compound, symmetry, method, remark, result
MnIn12, Im-3, DFT-r2SCAN, -, magnetic moment 0.30 μB per atom
LaAgCdSb2, P3m1, DFT (LDA), without LO-TO splitting, maximum zone-center phonon frequency (no LO-TO splitting) 158 cm^-1